Relaxed structures from a DFT study of SiH2Cl2 adsorbed on Si-terminated NiSi2(111) precovered with 15.6 Si per nm²

They can include metastable forms and reference structures, such as a clean host or a free molecule. Learned potentials proposed many of the starting structures, and made any amorphous part.

A slab (Cl2H2Ni36Si91), relaxed in rev-vdW-DF2 with the first 54 atoms held:
131
Lattice="11.5344 0 0 -5.7672 9.9891 0 0 0 32.5" pbc="T T F"
Si 0 2.22 6
Si 3.845 2.22 6
Si 7.69 2.22 6
Si -1.922 5.55 6
Si 1.922 5.55 6
Si 5.767 5.55 6
Si -3.845 8.879 6
Si 0 8.879 6
Si 3.845 8.879 6
Ni 1.922 1.11 6.785
Ni 5.767 1.11 6.785
Ni 9.612 1.11 6.785
Ni 0 4.44 6.785
Ni 3.845 4.44 6.785
Ni 7.69 4.44 6.785
Ni -1.922 7.769 6.785
Ni 1.922 7.769 6.785
Ni 5.767 7.769 6.785
Si 0 0 7.57
Si 3.845 0 7.57
Si 7.69 0 7.57
Si -1.922 3.33 7.57
Si 1.922 3.33 7.57
Si 5.767 3.33 7.57
Si -3.845 6.659 7.57
Si 0 6.659 7.57
Si 3.845 6.659 7.57
Si 1.922 1.11 9.139
Si 5.767 1.11 9.139
Si 9.612 1.11 9.139
Si 0 4.44 9.139
Si 3.845 4.44 9.139
Si 7.69 4.44 9.139
Si -1.922 7.769 9.139
Si 1.922 7.769 9.139
Si 5.767 7.769 9.139
Ni 0 0 9.924
Ni 3.845 0 9.924
Ni 7.69 0 9.924
Ni -1.922 3.33 9.924
Ni 1.922 3.33 9.924
Ni 5.767 3.33 9.924
Ni -3.845 6.659 9.924
Ni 0 6.659 9.924
Ni 3.845 6.659 9.924
Si 0 2.22 10.709
Si 3.845 2.22 10.709
Si 7.69 2.22 10.709
Si -1.922 5.55 10.709
Si 1.922 5.55 10.709
Si 5.767 5.55 10.709
Si -3.845 8.879 10.709
Si 0 8.879 10.709
Si 3.845 8.879 10.709
Si -1.9 3.317 12.28
Si 1.945 3.317 12.277
Si 5.79 3.317 12.278
Si -3.822 6.647 12.278
Si 0.023 6.647 12.278
Si 3.868 6.647 12.273
Si -5.745 9.977 12.277
Si -1.9 9.977 12.277
Si 1.945 9.976 12.278
Ni 0.022 2.208 13.07
Ni 3.867 2.208 13.066
Ni 7.712 2.207 13.07
Ni -1.9 5.537 13.07
Ni 1.947 5.538 13.063
Ni 5.787 5.539 13.063
Ni -3.824 8.867 13.066
Ni 0.023 8.866 13.067
Ni 3.867 8.864 13.063
Si 1.946 1.097 13.864
Si 5.788 1.097 13.862
Si 9.635 1.093 13.86
Si 0.027 4.429 13.86
Si 3.867 4.427 13.864
Si 7.708 4.429 13.858
Si -1.9 7.759 13.862
Si 1.947 7.756 13.862
Si 5.789 7.757 13.864
Si 0.039 2.198 15.421
Si 3.882 2.198 15.418
Si 7.728 2.197 15.423
Si -1.883 5.528 15.423
Si 1.965 5.529 15.413
Si 5.801 5.53 15.414
Si -3.807 8.859 15.418
Si 0.04 8.857 15.418
Si 3.885 8.854 15.413
Ni 1.966 1.085 16.227
Ni 5.812 1.083 16.224
Ni 9.658 1.076 16.22
Ni 0.054 4.418 16.219
Ni 3.889 4.414 16.227
Ni 7.727 4.418 16.217
Ni -1.877 7.745 16.225
Ni 1.972 7.742 16.223
Ni 5.813 7.744 16.228
Si -1.88 3.306 16.936
Si 1.966 3.306 16.973
Si 5.807 3.305 16.966
Si -3.803 6.638 16.968
Si 0.045 6.639 16.966
Si 3.888 6.636 16.974
Si -5.724 9.965 16.973
Si -1.882 9.967 16.972
Si 1.963 9.963 16.967
Si 1.87 1.141 18.641
Si 5.716 1.137 18.638
Si 9.563 1.114 18.633
Si -0.027 4.482 18.632
Si 3.79 4.474 18.64
Si 7.619 4.482 18.629
Si -1.972 7.802 18.639
Si 1.88 7.798 18.635
Si 5.712 7.801 18.641
Si 9.57 3.356 19.489
Si 3.797 0.029 19.597
Si 7.639 0.022 19.591
Si 11.491 0.026 19.604
Si 1.88 3.357 19.604
Si 5.712 3.355 19.588
Si -0.041 6.696 19.585
Si 3.799 6.688 19.605
Si 7.641 6.695 19.591
H 7.631 4.411 21.977
Cl 8.795 1.925 22.902
Cl -1.196 4.928 22.87
Si 8.531 3.961 23.069
H 7.998 4.249 24.42

A slab (Cl2H2Ni36Si91), relaxed in rev-vdW-DF2 with the first 54 atoms held:
131
Lattice="11.5344 0 0 -5.7672 9.9891 0 0 0 32.5" pbc="T T F"
Si 0 2.22 6
Si 3.845 2.22 6
Si 7.69 2.22 6
Si -1.922 5.55 6
Si 1.922 5.55 6
Si 5.767 5.55 6
Si -3.845 8.879 6
Si 0 8.879 6
Si 3.845 8.879 6
Ni 1.922 1.11 6.785
Ni 5.767 1.11 6.785
Ni 9.612 1.11 6.785
Ni 0 4.44 6.785
Ni 3.845 4.44 6.785
Ni 7.69 4.44 6.785
Ni -1.922 7.769 6.785
Ni 1.922 7.769 6.785
Ni 5.767 7.769 6.785
Si 0 0 7.57
Si 3.845 0 7.57
Si 7.69 0 7.57
Si -1.922 3.33 7.57
Si 1.922 3.33 7.57
Si 5.767 3.33 7.57
Si -3.845 6.659 7.57
Si 0 6.659 7.57
Si 3.845 6.659 7.57
Si 1.922 1.11 9.139
Si 5.767 1.11 9.139
Si 9.612 1.11 9.139
Si 0 4.44 9.139
Si 3.845 4.44 9.139
Si 7.69 4.44 9.139
Si -1.922 7.769 9.139
Si 1.922 7.769 9.139
Si 5.767 7.769 9.139
Ni 0 0 9.924
Ni 3.845 0 9.924
Ni 7.69 0 9.924
Ni -1.922 3.33 9.924
Ni 1.922 3.33 9.924
Ni 5.767 3.33 9.924
Ni -3.845 6.659 9.924
Ni 0 6.659 9.924
Ni 3.845 6.659 9.924
Si 0 2.22 10.709
Si 3.845 2.22 10.709
Si 7.69 2.22 10.709
Si -1.922 5.55 10.709
Si 1.922 5.55 10.709
Si 5.767 5.55 10.709
Si -3.845 8.879 10.709
Si 0 8.879 10.709
Si 3.845 8.879 10.709
Si -1.899 3.315 12.277
Si 1.945 3.316 12.277
Si 5.791 3.315 12.273
Si -3.822 6.645 12.278
Si 0.022 6.646 12.277
Si 3.868 6.645 12.279
Si -5.744 9.975 12.28
Si -1.899 9.976 12.278
Si 1.946 9.976 12.278
Ni 0.023 2.206 13.069
Ni 3.869 2.208 13.063
Ni 7.711 2.208 13.062
Ni -1.901 5.534 13.066
Ni 1.945 5.535 13.066
Ni 5.789 5.532 13.063
Ni -3.822 8.866 13.071
Ni 0.023 8.867 13.067
Ni 3.868 8.866 13.07
Si 1.949 1.099 13.859
Si 5.791 1.098 13.862
Si 9.632 1.099 13.86
Si 0.023 4.426 13.864
Si 3.868 4.425 13.864
Si 7.713 4.425 13.864
Si -1.898 7.754 13.861
Si 1.944 7.754 13.862
Si 5.79 7.75 13.857
Si 0.04 2.196 15.422
Si 3.888 2.199 15.414
Si 7.728 2.198 15.413
Si -1.883 5.525 15.418
Si 1.961 5.525 15.418
Si 5.807 5.519 15.414
Si -3.805 8.855 15.423
Si 0.04 8.857 15.418
Si 3.884 8.855 15.423
Ni 1.977 1.087 16.219
Ni 5.815 1.085 16.222
Ni 9.653 1.086 16.221
Ni 0.046 4.411 16.228
Ni 3.891 4.41 16.229
Ni 7.737 4.409 16.228
Ni -1.876 7.741 16.223
Ni 1.968 7.74 16.224
Ni 5.814 7.73 16.215
Si -5.722 9.96 16.934
Si -1.88 3.305 16.974
Si 1.965 3.306 16.974
Si 5.81 3.305 16.974
Si -3.8 6.631 16.966
Si 0.042 6.633 16.972
Si 3.886 6.631 16.968
Si -1.876 9.964 16.966
Si 1.963 9.963 16.967
Si 5.715 1.147 18.634
Si 1.892 1.156 18.632
Si 9.535 1.156 18.637
Si -0.051 4.467 18.642
Si 3.795 4.465 18.643
Si 7.636 4.465 18.641
Si -1.971 7.797 18.635
Si 1.87 7.797 18.638
Si 5.714 7.776 18.625
Si 11.486 0.032 19.485
Si 3.804 0.026 19.585
Si 7.631 0.027 19.588
Si 1.876 3.362 19.606
Si 5.72 3.357 19.605
Si 9.562 3.364 19.606
Si -0.048 6.686 19.597
Si 3.793 6.683 19.594
Si 7.646 6.683 19.587
H 5.855 7.847 22.008
Cl 1.669 0.122 22.884
Cl 4.065 9.965 22.855
Si 5.8 8.877 23.076
H 5.812 8.301 24.442

A slab (Cl2H2Ni36Si91), relaxed in rev-vdW-DF2 with the first 54 atoms held:
131
Lattice="11.5344 0 0 -5.7672 9.9891 0 0 0 32.5" pbc="T T F"
Si 0 2.22 6
Si 3.845 2.22 6
Si 7.69 2.22 6
Si -1.922 5.55 6
Si 1.922 5.55 6
Si 5.767 5.55 6
Si -3.845 8.879 6
Si 0 8.879 6
Si 3.845 8.879 6
Ni 1.922 1.11 6.785
Ni 5.767 1.11 6.785
Ni 9.612 1.11 6.785
Ni 0 4.44 6.785
Ni 3.845 4.44 6.785
Ni 7.69 4.44 6.785
Ni -1.922 7.769 6.785
Ni 1.922 7.769 6.785
Ni 5.767 7.769 6.785
Si 0 0 7.57
Si 3.845 0 7.57
Si 7.69 0 7.57
Si -1.922 3.33 7.57
Si 1.922 3.33 7.57
Si 5.767 3.33 7.57
Si -3.845 6.659 7.57
Si 0 6.659 7.57
Si 3.845 6.659 7.57
Si 1.922 1.11 9.139
Si 5.767 1.11 9.139
Si 9.612 1.11 9.139
Si 0 4.44 9.139
Si 3.845 4.44 9.139
Si 7.69 4.44 9.139
Si -1.922 7.769 9.139
Si 1.922 7.769 9.139
Si 5.767 7.769 9.139
Ni 0 0 9.924
Ni 3.845 0 9.924
Ni 7.69 0 9.924
Ni -1.922 3.33 9.924
Ni 1.922 3.33 9.924
Ni 5.767 3.33 9.924
Ni -3.845 6.659 9.924
Ni 0 6.659 9.924
Ni 3.845 6.659 9.924
Si 0 2.22 10.709
Si 3.845 2.22 10.709
Si 7.69 2.22 10.709
Si -1.922 5.55 10.709
Si 1.922 5.55 10.709
Si 5.767 5.55 10.709
Si -3.845 8.879 10.709
Si 0 8.879 10.709
Si 3.845 8.879 10.709
Si -1.9 3.316 12.278
Si 1.945 3.316 12.277
Si 5.789 3.316 12.28
Si -3.823 6.646 12.278
Si 0.023 6.646 12.273
Si 3.867 6.645 12.278
Si -5.745 9.975 12.277
Si -1.9 9.975 12.278
Si 1.944 9.975 12.278
Ni 0.022 2.208 13.066
Ni 3.867 2.206 13.07
Ni 7.711 2.206 13.071
Ni -1.897 5.538 13.062
Ni 1.942 5.536 13.064
Ni 5.789 5.535 13.07
Ni -3.822 8.866 13.066
Ni 0.021 8.863 13.064
Ni 3.866 8.865 13.068
Si 1.943 1.095 13.863
Si 5.789 1.092 13.86
Si 9.636 1.096 13.862
Si 0.022 4.426 13.865
Si 3.863 4.427 13.86
Si 7.716 4.428 13.858
Si -1.9 7.754 13.864
Si 1.943 7.754 13.862
Si 5.79 7.757 13.863
Si 0.039 2.197 15.417
Si 3.883 2.195 15.423
Si 7.728 2.196 15.421
Si -1.879 5.528 15.412
Si 1.958 5.526 15.415
Si 5.805 5.526 15.422
Si -3.806 8.856 15.417
Si 0.037 8.85 15.415
Si 3.882 8.855 15.419
Ni 1.967 1.082 16.225
Ni 5.812 1.073 16.22
Ni 9.657 1.084 16.224
Ni 0.045 4.412 16.229
Ni 3.884 4.415 16.221
Ni 7.744 4.417 16.215
Ni -1.877 7.74 16.229
Ni 1.966 7.739 16.224
Ni 5.813 7.742 16.225
Si 5.812 3.303 16.936
Si -1.88 3.304 16.971
Si 1.962 3.303 16.972
Si -3.803 6.635 16.97
Si 0.04 6.633 16.975
Si 3.886 6.636 16.968
Si -5.727 9.964 16.972
Si -1.883 9.961 16.971
Si 1.966 9.96 16.966
Si 1.865 1.134 18.64
Si 5.708 1.111 18.632
Si 9.559 1.138 18.637
Si -0.06 4.466 18.643
Si 3.765 4.477 18.637
Si 7.655 4.478 18.626
Si -1.978 7.789 18.643
Si 1.861 7.792 18.636
Si 5.716 7.795 18.638
Si 5.715 3.353 19.489
Si 3.787 0.017 19.595
Si 7.642 0.019 19.584
Si 11.482 0.022 19.597
Si 1.861 3.35 19.597
Si 9.56 3.351 19.605
Si -0.052 6.682 19.604
Si 3.79 6.691 19.588
Si 7.637 6.683 19.605
H 7.102 3.998 22.409
Cl 5.838 1.419 22.808
Cl 4.256 4.395 22.804
Si 6.019 3.423 23.244
H 6.267 3.558 24.699

A slab (Cl2H2Ni36Si91), relaxed in rev-vdW-DF2 with the first 54 atoms held:
131
Lattice="11.5344 0 0 -5.7672 9.9891 0 0 0 32.5" pbc="T T F"
Si 0 2.22 6
Si 3.845 2.22 6
Si 7.69 2.22 6
Si -1.922 5.55 6
Si 1.922 5.55 6
Si 5.767 5.55 6
Si -3.845 8.879 6
Si 0 8.879 6
Si 3.845 8.879 6
Ni 1.922 1.11 6.785
Ni 5.767 1.11 6.785
Ni 9.612 1.11 6.785
Ni 0 4.44 6.785
Ni 3.845 4.44 6.785
Ni 7.69 4.44 6.785
Ni -1.922 7.769 6.785
Ni 1.922 7.769 6.785
Ni 5.767 7.769 6.785
Si 0 0 7.57
Si 3.845 0 7.57
Si 7.69 0 7.57
Si -1.922 3.33 7.57
Si 1.922 3.33 7.57
Si 5.767 3.33 7.57
Si -3.845 6.659 7.57
Si 0 6.659 7.57
Si 3.845 6.659 7.57
Si 1.922 1.11 9.139
Si 5.767 1.11 9.139
Si 9.612 1.11 9.139
Si 0 4.44 9.139
Si 3.845 4.44 9.139
Si 7.69 4.44 9.139
Si -1.922 7.769 9.139
Si 1.922 7.769 9.139
Si 5.767 7.769 9.139
Ni 0 0 9.924
Ni 3.845 0 9.924
Ni 7.69 0 9.924
Ni -1.922 3.33 9.924
Ni 1.922 3.33 9.924
Ni 5.767 3.33 9.924
Ni -3.845 6.659 9.924
Ni 0 6.659 9.924
Ni 3.845 6.659 9.924
Si 0 2.22 10.709
Si 3.845 2.22 10.709
Si 7.69 2.22 10.709
Si -1.922 5.55 10.709
Si 1.922 5.55 10.709
Si 5.767 5.55 10.709
Si -3.845 8.879 10.709
Si 0 8.879 10.709
Si 3.845 8.879 10.709
Si -1.9 3.316 12.277
Si 1.946 3.316 12.278
Si 5.79 3.316 12.28
Si -3.821 6.646 12.279
Si 0.023 6.646 12.273
Si 3.868 6.646 12.278
Si -5.745 9.976 12.277
Si -1.899 9.975 12.279
Si 1.945 9.976 12.277
Ni 0.022 2.208 13.066
Ni 3.868 2.206 13.07
Ni 7.712 2.207 13.071
Ni -1.897 5.537 13.063
Ni 1.942 5.538 13.062
Ni 5.791 5.536 13.07
Ni -3.821 8.866 13.068
Ni 0.023 8.863 13.063
Ni 3.866 8.866 13.066
Si 1.943 1.096 13.863
Si 5.791 1.092 13.859
Si 9.636 1.096 13.864
Si 0.023 4.426 13.865
Si 3.864 4.429 13.857
Si 7.717 4.428 13.859
Si -1.898 7.755 13.862
Si 1.945 7.755 13.865
Si 5.789 7.758 13.862
Si 0.038 2.197 15.418
Si 3.884 2.196 15.423
Si 7.729 2.196 15.422
Si -1.878 5.527 15.414
Si 1.957 5.529 15.413
Si 5.807 5.527 15.423
Si -3.805 8.856 15.419
Si 0.041 8.851 15.414
Si 3.883 8.857 15.418
Ni 1.968 1.083 16.225
Ni 5.815 1.073 16.218
Ni 9.656 1.084 16.227
Ni 0.047 4.412 16.23
Ni 3.883 4.418 16.216
Ni 7.745 4.417 16.219
Ni -1.873 7.74 16.223
Ni 1.969 7.742 16.23
Ni 5.813 7.743 16.225
Si 5.811 3.304 16.931
Si -1.877 3.304 16.973
Si 1.964 3.304 16.971
Si -3.8 6.637 16.966
Si 0.044 6.634 16.975
Si 3.888 6.636 16.97
Si -5.726 9.965 16.973
Si -1.881 9.961 16.966
Si 1.967 9.962 16.973
Si 1.871 1.138 18.639
Si 5.72 1.108 18.631
Si 9.562 1.137 18.64
Si -0.049 4.468 18.643
Si 3.772 4.48 18.63
Si 7.666 4.48 18.631
Si -1.965 7.791 18.635
Si 1.872 7.795 18.643
Si 5.716 7.798 18.639
Si 5.725 3.353 19.476
Si 3.794 0.017 19.586
Si 7.649 0.021 19.603
Si 11.488 0.025 19.597
Si 1.872 3.353 19.603
Si 9.572 3.353 19.602
Si -0.044 6.683 19.605
Si 3.799 6.689 19.601
Si 7.648 6.692 19.588
H 4.159 4.308 22.15
Cl 5.201 1.69 22.837
Cl 6.964 4.565 22.841
Si 5.106 3.726 23.134
H 4.708 3.968 24.541

A slab (Cl2H2Ni36Si91), relaxed in rev-vdW-DF2 with the first 54 atoms held:
131
Lattice="11.5344 0 0 -5.7672 9.9891 0 0 0 32.5" pbc="T T F"
Si 0 2.22 6
Si 3.845 2.22 6
Si 7.69 2.22 6
Si -1.922 5.55 6
Si 1.922 5.55 6
Si 5.767 5.55 6
Si -3.845 8.879 6
Si 0 8.879 6
Si 3.845 8.879 6
Ni 1.922 1.11 6.785
Ni 5.767 1.11 6.785
Ni 9.612 1.11 6.785
Ni 0 4.44 6.785
Ni 3.845 4.44 6.785
Ni 7.69 4.44 6.785
Ni -1.922 7.769 6.785
Ni 1.922 7.769 6.785
Ni 5.767 7.769 6.785
Si 0 0 7.57
Si 3.845 0 7.57
Si 7.69 0 7.57
Si -1.922 3.33 7.57
Si 1.922 3.33 7.57
Si 5.767 3.33 7.57
Si -3.845 6.659 7.57
Si 0 6.659 7.57
Si 3.845 6.659 7.57
Si 1.922 1.11 9.139
Si 5.767 1.11 9.139
Si 9.612 1.11 9.139
Si 0 4.44 9.139
Si 3.845 4.44 9.139
Si 7.69 4.44 9.139
Si -1.922 7.769 9.139
Si 1.922 7.769 9.139
Si 5.767 7.769 9.139
Ni 0 0 9.924
Ni 3.845 0 9.924
Ni 7.69 0 9.924
Ni -1.922 3.33 9.924
Ni 1.922 3.33 9.924
Ni 5.767 3.33 9.924
Ni -3.845 6.659 9.924
Ni 0 6.659 9.924
Ni 3.845 6.659 9.924
Si 0 2.22 10.709
Si 3.845 2.22 10.709
Si 7.69 2.22 10.709
Si -1.922 5.55 10.709
Si 1.922 5.55 10.709
Si 5.767 5.55 10.709
Si -3.845 8.879 10.709
Si 0 8.879 10.709
Si 3.845 8.879 10.709
Si -1.899 3.317 12.278
Si 1.946 3.317 12.277
Si 5.79 3.316 12.28
Si -3.821 6.646 12.278
Si 0.024 6.646 12.273
Si 3.868 6.646 12.278
Si -5.745 9.976 12.277
Si -1.899 9.976 12.277
Si 1.945 9.975 12.278
Ni 0.023 2.208 13.066
Ni 3.868 2.207 13.069
Ni 7.712 2.207 13.071
Ni -1.896 5.539 13.063
Ni 1.943 5.537 13.063
Ni 5.79 5.536 13.071
Ni -3.821 8.867 13.066
Ni 0.022 8.863 13.063
Ni 3.866 8.865 13.067
Si 1.945 1.096 13.864
Si 5.789 1.092 13.859
Si 9.637 1.096 13.861
Si 0.024 4.427 13.864
Si 3.864 4.428 13.86
Si 7.717 4.429 13.857
Si -1.899 7.756 13.865
Si 1.944 7.755 13.862
Si 5.791 7.758 13.863
Si 0.04 2.198 15.418
Si 3.884 2.197 15.422
Si 7.729 2.197 15.422
Si -1.877 5.53 15.414
Si 1.959 5.528 15.414
Si 5.807 5.527 15.423
Si -3.805 8.858 15.418
Si 0.038 8.852 15.413
Si 3.883 8.856 15.419
Ni 1.969 1.084 16.228
Ni 5.814 1.073 16.218
Ni 9.658 1.083 16.223
Ni 0.049 4.414 16.229
Ni 3.885 4.417 16.22
Ni 7.747 4.419 16.215
Ni -1.875 7.743 16.229
Ni 1.966 7.741 16.223
Ni 5.815 7.743 16.226
Si 5.814 3.304 16.931
Si -1.876 3.305 16.966
Si 1.964 3.305 16.974
Si -3.801 6.637 16.971
Si 0.042 6.635 16.975
Si 3.886 6.637 16.967
Si -5.725 9.966 16.973
Si -1.882 9.963 16.973
Si 1.967 9.962 16.967
Si 1.871 1.14 18.642
Si 5.711 1.111 18.631
Si 9.561 1.138 18.635
Si -0.051 4.472 18.641
Si 3.763 4.483 18.636
Si 7.657 4.483 18.626
Si -1.974 7.797 18.643
Si 1.861 7.798 18.635
Si 5.717 7.8 18.64
Si 5.714 3.355 19.477
Si 3.791 0.022 19.604
Si 7.645 0.023 19.589
Si 11.486 0.028 19.597
Si 1.865 3.355 19.606
Si 9.567 3.355 19.59
Si -0.05 6.686 19.605
Si 3.79 6.698 19.585
Si 7.641 6.69 19.602
H 7.635 4.025 22.089
Cl 4.964 4.877 22.828
Cl 6.088 1.697 22.858
Si 6.612 3.673 23.106
H 7.086 3.853 24.498
